Calculated properties

According to r2SCAN+rVV10, Ag2ZnSiTe4 (I-4) (remark: doubtful: it includes the strain energy of another functional's geometry) has an energy of formation of -0.19 eV per atom.
At the GGA-PBEsol level, In2TaTi3 (P-3m1) shows an energy of formation of -0.17 eV per atom.
According to GGA-PBEsol, Zn2AgY3 (P4/mmm) has an energy of formation of -0.36 eV per atom.
At the r²SCAN level, Bi2Zr6SbO6 (Fmmm) shows an energy of formation of -2.45 eV per atom.
At the vdW-DF-cx level, Cu3Ti3O (Fd-3m) (remark: doubtful: it includes the strain energy of another functional's geometry) shows an energy of formation of -0.94 eV per atom.
At the r²SCAN level, Sc3Te2Se2 (C2/m) shows an energy of formation of -1.71 eV per atom.
According to LDA, a nanosheet of TiZrHf2Se8 (C2/m) (1 layer) (remark: doubtful: it includes the strain energy of another functional's geometry) has an energy of formation of -1.20 eV per atom.
According to r2SCAN+rVV10, a nanosheet of VP2S6 (R3) (1 layer) has an energy of formation of -0.51 eV per atom.
According to rSCAN, FeOs3In12 (Amm2) (remark: doubtful: it includes the strain energy of another functional's geometry) has an energy of formation of -0.01 eV per atom.
According to LDA, Co4LaCaGe4 (P4/mmm) (remark: doubtful: it includes the strain energy of another functional's geometry) has an energy of formation of -0.52 eV per atom.
According to r²SCAN, MgCuP2O7 (C2/c) has an energy of formation of -2.33 eV per atom.
According to HSE, Ga2Te5 (I4/m) has an energy of formation of -0.31 eV per atom.
According to r2SCAN+D3(BJ), a nanosheet of Ti3Se2 (I4/mmm) (1 layer) has an energy of formation of -0.98 eV per atom.
According to r²SCAN, PbBaI (R-3m) (remark: doubtful: it includes the strain energy of another functional's geometry) has an energy of formation of -1.40 eV per atom.
According to r2SCAN+D3(BJ)-ATM, Lu2BiO2 (I4/mmm) has an energy of formation of -2.90 eV per atom.
According to r²SCAN, Ge2Si3 (C2/c) has an energy of formation of 0.01 eV per atom.
At the GGA-PBEsol level, Pb5SnS4Se2 (P-3m1) shows an energy of formation of -0.53 eV per atom.
According to N12, Al2Lu6N (Fm-3m) has an energy of formation of -0.52 eV per atom.
At the HSE level, Sn6CuAu5 (P-31m) (remark: doubtful: it includes the strain energy of another functional's geometry) shows an energy of formation of -0.11 eV per atom.
According to HSE, AlLaS3 (R-3c) has an energy of formation of -1.72 eV per atom.
According to WC, Cd3HgS4 (Amm2) has an energy of formation of -0.63 eV per atom.
According to PET-OMat-S (machine-learned potential), Cr2GdSi2 (I4/mmm) has an energy of formation of -0.46 eV per atom.
According to vdW-DF2, Au4Cu4Sn (I4/m) (remark: doubtful: it includes the strain energy of another functional's geometry) has an energy of formation of 0.19 eV per atom.
According to GGA-PBEsol, PbCaBa (P4/nmm) has an energy of formation of -0.62 eV per atom.
At the LDA level, AlMoCrV3 (I4/mmm) (remark: doubtful: it includes the strain energy of another functional's geometry) shows an energy of formation of -0.10 eV per atom.
According to PET-OMat-S+D3(BJ) (machine-learned potential), YbCsI3 (Pnma) has an energy of formation of -1.51 eV per atom.
According to GGA-PBEsol, Sc6GeTe3S2 (C2) has an energy of formation of -1.40 eV per atom.
At the GGA-PBEsol level, Al2Bi2BaO7 (R32) shows an energy of formation of -2.26 eV per atom.
According to GGA-PBEsol, Y4N2S2Se (C2/m) has an energy of formation of -1.97 eV per atom.
At the rVV10 level, CaS2O6 (R3) shows an energy of formation of -1.79 eV per atom.
At the MACE-MPA-0 (machine-learned potential) level, PdNiCu (I4mm) shows an energy of formation of 0.01 eV per atom.
According to HSE, Ga5In3C6 (Pm) (remark: doubtful: it includes the strain energy of another functional's geometry) has an energy of formation of 0.75 eV per atom.